We ran harmonic transition-state theory on r2SCAN+rVV10//rev-vdW-DF2 on the elementary step CHCHCCHO* + O* → CHCHCCO* + OH* on Ir(100) (remark: the same calculation in rev-vdW-DF2 missed its lab check on barriers) and found that its log10 of the forward rate constant in s⁻¹ (200 °C, per site at unit coverages) is -2.9, its log10 of the forward rate constant in s⁻¹ (300 °C, per site at unit coverages) is 0.1, its log10 of the forward rate constant in s⁻¹ (400 °C, per site at unit coverages) is 2.3 and its log10 of the backward rate constant in s⁻¹ (300 °C, per site at unit coverages) is 0.4.
We ran GGA-PBEsol on the band of the C-O stretch of O bonded to C and Ir (mixed with the antisymmetric deformation of CH3 bonded to C; C-C stretch of CH bonded to two C; the lower in wavenumber of 2 such; one mode per cell) at the reacting site after the step Si-H* + Ir(acac)3 → Si-Ir(acac)2* + Hacac on H-terminated Si(100)-(2×1) (one H per dimer atom) (cell area 1.2 nm²) (remark: the product may have lower forms) and found that its harmonic wavenumber is 1371 cm-1.
When an N vacancy with added F near the interface of h-BN on monolayer WSe2 (1.9 Å into the h-BN from interface 1) is calculated with HSE06+D3(BJ) (remark: one site in one model), the net spin moment (charge state +2) is 0.00 μB, the length of the F atom's shortest bond, to B (charge state +2) is 1.502 Å and the intrinsic atomic orbital (IAO) charge of the F atom (charge state +2) is -0.16 e.
We ran harmonic transition-state theory on optB88-vdW//rev-vdW-DF2 on the reaction AlH(CH3)2* → AlH(CH3)* + CH3* on Al/Ir-terminated IrAl(110) precovered with 9.8 F per nm² (surface cell area 1.02 nm²) (remark: the same calculation in rev-vdW-DF2 missed its lab check on clean surfaces' barriers; the layer has a lower arrangement that the search missed; the saddle has no imaginary mode on a rigid slab; the surface itself rearranges; the layer rearranges into a higher form than its reference, and a lower one may exist; the search may have missed a lower arrangement of the layer; may include a further rebuilding of the surface) and found that its log10 of the reaction probability per collision from the gas (300 °C, if the layer doesn't block it) is 0.0.
When a free-standing HfO2 slab (parent phase: polar orthorhombic Pca21, orientation: (010), cation layers: 6) (polarization along c, NH substituted for O on both surfaces, 2 per surface per 26 Å² cell) is calculated with HSE06 on r2SCAN+rVV10 geometries (remark: not checked against measurements; sensitive to the arrangement of H), the magnitude of the difference between its faces' vacuum levels is 0.02 eV.
When the adsorbed product of the step O-Sb(NMe2)2* + H2S → O-Sb(NMe2)(SH)* + HNMe2 (earlier: Sb(NMe2)3 binds at O-H and loses NMe2 as HNMe2) on α-cristobalite SiO2(101) with 4.9 single silanols per nm² (coverage 0.61 per nm²) is calculated with r2SCAN on r2SCAN+rVV10 geometries (remark: the product may have lower forms), the shift of the vacuum level by the adsorbate (relative to the adsorbate-free surface) is -0.47 eV.
We ran PBE0-D3(BJ)/SMD//B3LYP-D4 with 12 explicit outer waters on the reaction [Pb(C2O4)(H2O)3] + C2O4²⁻ ⇌ [Pb(C2O4)2(H2O)]²⁻ + 2 H2O in aqueous solution (ligand, in any protonation state: oxalate) (remark: the same calculation in ωB97M-V/SMD missed its lab check; the method's mean absolute error on like measurements is 3.3 log units) and found that its log10 of the binding constant at 25 °C is 1.9.
We ran DD-r2SCAN on the complex formed by a Ca atom occupying an Al lattice site and a Ca atom occupying an Al lattice site (Ca_{Al}–Ca_{Al}) in sapphire (Al2O3) (ground-state structure at each charge state q) (remark: not checked against measurements) and found that its relaxation volume (charge -1, Fermi level at the valence band top) is 23.5 Å³ and its relaxation volume (charge -1, Fermi level at the conduction band bottom) is 15.5 Å³.
We ran LAK on r2SCAN geometries on an O atom (bonded to 3 In and 1 Ga; 3.65 Å from the defect) at an O vacancy (charge 0; the missing O was bonded to 3 In and 1 Ga; nearest metals In at 1.9 Å, In at 2.1 Å, In at 2.4 Å, Ga at 2.4 Å and Ga at 3.7 Å) in amorphous InGaZnO_x (In/Ga/Zn molar ratio 3/2/1) (remark: such values missed their lab check; a learned potential made the glass; it may ionize in a larger cell) and found that its quadrupole coupling C_Q of ¹⁷O is 5.19 MHz.
We ran r²SCAN on an ordered alloy with calcium at a site fraction x = 1/16 on the ruthenium sublattice of Ru (P63/mmc, No. 194) (charge-neutral Ru15Ca cell with P-6m2 symmetry, under [0001] uniaxial tensile stress, remaining stresses zero) (remark: run without spin, though a magnetic state lies lower at the highest stress) and found that its true tensile stress (at 1% tensile strain) is 4.10 GPa, its true tensile stress (at 2.5% tensile strain) is 9.72 GPa, its true tensile stress (at 5% tensile strain) is 17.3 GPa, its true tensile stress (at 7.5% tensile strain) is 22.5 GPa, its true tensile stress (at 10% tensile strain) is 25.6 GPa and its true tensile stress (at 12.5% tensile strain) is 27.4 GPa.
When an O atom (neighbours In at 2.21 Å (which has 5 O), In at 2.29 Å (5 O), In at 2.31 Å (5 O), In at 2.39 Å (5 O); 1.84 Å from the defect) at an O vacancy (charge +2; the missing O was bonded to 4 In and 1 Zn; nearest metals In at 2.3 Å, In at 2.3 Å, Zn at 2.4 Å, In at 2.4 Å and In at 2.5 Å) in a-InZnO (In:Zn = 2:1) is calculated with r²SCAN (remark: not checked against measurements; a learned potential made the glass; without the cell's charged background, about 0.2 eV higher per unit of positive charge; with the core hole its sign may differ), the initial-state O 1s binding-energy shift (relative to its element's mean in the defect-free film) is 0.74 eV and the initial-state O 1s binding-energy shift (relative to the same atom without the defect) is 0.94 eV.
We ran HISS on the complex formed by a Li atom occupying a Zn lattice site and F in an interstitial position (Li_{Zn}–F_{i}) in InGaZnO4 (P2/m, No. 10) (ordered-cation model, N↑ − N↓ equivalent to 3 μB at q = +1 and 2 μB at q = 0, q = 0 not in its lowest-energy configuration but a metastable one) (remark: the same atoms are lower as another defect; this method missed its lab check) and found that its transition level above valence band (+1/0) is 0.72 eV and its transition level below conduction band (+1/0) is 3.32 eV.
We ran PBEsol on r2SCAN geometries on Os hopping between interstitial positions in TiSi2 (Cmcm, No. 63) (cell edges ordered a < c < b) (remark: not checked against measurements) and found that its migration barrier (along [100]) is 3.25 eV, its upper bound on the migration barrier (within the (010) plane) is 3.38 eV, its upper bound on the migration barrier (in all three dimensions) is 4.57 eV and its solution energy at the highest saddle (against bulk Os) is 5.18 eV.
When the reaction Mo(CH2CHCH2)Cp(CO)2* → Mo(CH2CCH2)Cp(CO)2* + H* on Mo(321) precovered with 1.8 CH2CHCH2 per nm² (surface cell area 1.67 nm²) is calculated with harmonic transition-state theory on r2SCAN+rVV10//rev-vdW-DF2 (remark: the same calculation in rev-vdW-DF2 missed its lab check on clean surfaces' barriers; the layer rearranges into a higher form than its reference, and a lower one may exist; the search may have missed a lower arrangement of the layer; may be too fast, as any rise to the separated fragments isn't counted), the log10 of the reaction probability per collision from the gas (300 °C, if the layer doesn't block it) is 0.0.
We ran r²SCAN on an In atom (bonded to 4 O and 1 H; to 5 O without the defect; 1.86 Å from the defect) at an O vacancy with one H 2.9 Å away (charge -1; as H on metal; the missing O was bonded to 1 In and 3 Zn; the metals nearest to the vacant site are Zn at 1.5 Å, Zn at 1.6 Å, Zn at 1.9 Å, In at 2.7 Å and In at 2.9 Å) in a-InZnO (In:Zn = 1:2) (remark: such values missed their lab check, which had only other elements; a learned potential made the glass; metals trap two of the electrons, and in HSE06 such forms are almost never as stable as charge +1) and found that its quadrupole coupling C_Q of ¹¹⁵In is 230 MHz and its field-gradient asymmetry η is 0.78.
When aqueous cleavage of the Ge-O bond in Ge(GeH3)2(OH)-OGeH3 (cluster model of germanium's native oxide) by H3PO4 (associative pathway, 3 additional explicit waters, etchant concentration 1 mol/L) is calculated with ωB97M-V/C-PCM//B3LYP-D4 (remark: this method missed its lab check; the change with temperature is unreliable), the log10 of the Eyring rate per bond in s⁻¹ (80 °C, 1 mol/L of etchant) is 0.9 and the log10 of the Eyring rate per bond in s⁻¹ (160 °C, 1 mol/L of etchant) is 1.1.
We ran r²SCAN on a Be atom occupying an Y lattice site (Be_{Y}) in YAl3N4 (Cm, No. 8) (ordered phase of the alloy) and found that its unpaired electrons (charge +1) is 0.0, its unpaired electrons (charge 0) is 1, its unpaired electrons (charge -1) is 0.0 and its local moment on the Be atom (charge 0, in its PAW sphere) is -0.01 μB.
When a free-standing ZrO2 slab (parent phase: monoclinic P21/c, orientation: (-111), cation layers: 6) (1 Zr of the second cation layer replaced by Sr, with 1 O vacancy, per 44 Å² cell, no adsorbates) is calculated with r2SCAN on r2SCAN+rVV10 geometries (remark: not checked against measurements; includes a move of the O vacancy to the surface), the solution energy (taking up rock-salt SrO and giving off monoclinic ZrO2) is 0.752 eV per Sr and the change on doping in the vacuum-level step (face near the dopants minus far face) is -0.62 eV.
We ran TASK on F interstitial near the Si4O5N2–Si(001) interface (0.6 Å deep in the amorphous Si4O5N2 measured from interface #2, number of Si bonds 1 for charge +1 e and 1 for charge -1 e) (remark: one site in one model; one charge is only metastable; includes a wider rearrangement of the stack; its rebonding leaves an atom further out short of a bond; the defect moves or rebonds away from this site; the same calculation in HSE06 missed its lab check) and found that its transition level above valence band of Si (0/-1) is 1.04 eV.
We ran HSE on the complex formed by a Nb atom occupying a Zr lattice site and an O vacancy (Nb_{Zr}–V_{O}) in m-ZrO2 (charge +2, spin 1/2, on the O site with 3 Zr at a mean 2.09 Å, about C1 symmetry, nucleus: Zr with 7 O at 2.05 to 2.28 Å, 3.4 Å from the atom with the most spin) (remark: not checked against measurements) and found that its quadrupole coupling eQVzz/h of ⁹¹Zr is -31.1 MHz and its field-gradient asymmetry η is 0.19.
When the reaction CoCp2* → Co(cyclo[CCHCHCHCH])(Cp)* + H* on Co/Si-terminated CoSi(100) precovered with 3.8 I per nm² (surface cell area 1.56 nm²) is calculated with RPBE//rev-vdW-DF2 (remark: the search may have missed a lower arrangement of the layer), the activation barrier from the adsorbed reactant is 0.35 eV and the energy of the transition state less that on the clean surface, both relative to the gas is -0.26 eV.
We ran HSE06 on r2SCAN geometries on ZnO (space group P63mc) doped with 1.2×10²¹ cm⁻³ Ce (2.78% of the Zn sublattice) (neutral dopants repeated periodically, r2SCAN lattice constants of the undoped host, site symmetry m (C_s), SOC neglected) (remark: not checked against measurements; another form is close in energy, and other methods may prefer it; unreliable, as the coarse k-mesh may polarize the carriers falsely) and found that its magnetic moment per dopant is 0.57 μB, its magnetic moment on Ce is 0.86 μB and its magnetic moment on Ce's neighbors is -0.04 μB.
When gaseous dmamp (name: 1-dimethylamino-2-methyl-2-propoxyl radical) is calculated with G0W0@ωB97X-D3(BJ)//ωB97X-D3(BJ) (remark: not checked against measurements), the binding energy of occupied level 19 (counted from the highest, with levels of like energy grouped) is 16.3 eV, the binding energy of occupied level 20 (counted from the highest, with levels of like energy grouped) is 16.5 eV, the binding energy of occupied level 21 (counted from the highest, with levels of like energy grouped) is 18.0 eV, the binding energy of occupied level 22 (counted from the highest, with levels of like energy grouped) is 19.9 eV, the binding energy of occupied level 23 (counted from the highest, with levels of like energy grouped) is 22.6 eV and the binding energy of occupied level 24 (counted from the highest, with levels of like energy grouped) is 23.1 eV.
We ran GGA-PBEsol on B at the Cu(111)/α-quartz SiO2(0001) coincidence interface with O-terminated SiO2 (one solute atom per 0.66 nm², with SiO2 strained 2.8% and 2.8% to fit a 4:1 surface-cell match at 0° rotation) (remark: not checked against measurements; an idealized interface, with no sites tried inside the SiO2) and found that its segregation energy from an interstitial site in bulk Cu (negative if bound) (most stable site) is -3.26 eV.
We ran r²SCAN on an In atom (bonded to 6 O; to 5 O without the defect; 2.98 Å from the defect) at interstitial H (charge +1; as a hydroxyl; nearest metals In at 2.7 Å, Zn at 2.9 Å, In at 3.0 Å, Zn at 3.0 Å and In at 3.0 Å) in amorphous InGaZnO_x (In/Ga/Zn molar ratio 2/2/1) (remark: such values missed their lab check, which had only other elements; a learned potential made the glass; includes a lasting rearrangement of the glass) and found that its quadrupole coupling C_Q of ¹¹⁵In is -185 MHz and its field-gradient asymmetry η is 0.13.
When wurtzite Al0.75Sc0.25N with C on 4.17% of the anion sites and O on 4.17% of the anion sites (stress-free, one quasi-random Al36Sc12C2N44O2 cell, lowest unconstrained path found for polarization reversal in 48 formula units) is calculated with r²SCAN (remark: not checked against measurements), the switching barrier is 61.9 meV per formula unit.
We ran rev-vdW-DF2 on the reaction Al(CH3)2Cl* → Al(CH3)Cl* + CH3* on Al/Co-terminated CoAl(110) precovered with 17.6 Co per nm² (0.91 nm² cell) (remark: this method missed its lab check on clean surfaces' barriers; no saddle, as the path falls straight to the products; a reactant or product has no intact minimum; further bonds break past the saddle) and found that its energy of the proposed path's top relative to the gas-phase reactant is -1.98 eV.
When a Ge-site vacancy close to the SiO2/Si0.25Ge0.75(001) interface with relaxed Si0.25Ge0.75 (distance into Si0.25Ge0.75 from interface 2: 4.7 Å, first coordination shell of 3 Ge and 1 Si) is calculated with HSE (remark: one site in one model; one charge is only metastable; includes a wider rearrangement of the stack; not converged with the cell's size; a broken-symmetry spin state; this method missed its lab check), the vertical level above valence band of Si0.25Ge0.75 (charge -2 to -3) is 1.04 eV, the relaxation energy after the vertical transition (charge -2 to -3) is 0.16 eV, the vertical level above valence band of Si0.25Ge0.75 (charge -3 to -2) is 0.75 eV, the relaxation energy after the vertical transition (charge -3 to -2) is 0.13 eV and the mass-weighted displacement ΔQ between the charge states (-2/-3) is 2.8 amu^½ Å.
When subsurface interstitial O under the Si-terminated tetragonal MoSi2(112) surface (the most weakly bound atom of an adsorbed layer of 9.7 O atoms/nm² (8 per cell), with the others left on the surface, most stable site 2.15 to 4.3 Å deep) is calculated with rev-vdW-DF2 (remark: the layer reconstructs the surface, and other reconstructions may be lower), the height of O above the clean surface's top atoms is -2.97 Å, the distance from O to the nearest Si is 1.69 Å, the distance from O to the nearest Mo is 2.08 Å, the distance from O to the nearest other O of the layer is 3.88 Å and the Bader charge of O is -1.41 e.
We ran r²SCAN on interstitial W in TaN (P-62m) (remark: not checked against measurements; may not be converged with the cell's size) and found that its solution energy (against bulk W) is 10.50 eV.
We ran ωB97X-D3(BJ) on the transition state of the gas-phase ligand exchange WH3F3 + SiH4 → WH4F2 + SiH3F (singlet path) and found that its Si-F distance (forming bond) is 1.84 Å and its Si-F Mayer bond order (forming bond) is 0.57.
When FeAl (Pm-3m, No. 221) (pure shear stress on the (110) plane in the [001] direction) is calculated with r²SCAN (remark: a lower, probably false magnetic state was set aside; run without spin, though a magnetic state lies lower at the highest stress; past the first instability in r2SCAN), the strain normal to the plane (at 17.5% shear strain) is 4.0 %, the strain normal to the plane (at 21% shear strain) is 5.4 %, the strain normal to the plane (at 24.5% shear strain) is 6.8 %, the strain normal to the plane (at 28% shear strain) is 8.1 %, the strain normal to the plane (at 31.5% shear strain) is 9.4 % and the strain normal to the plane (at 35% shear strain) is 10.5 %.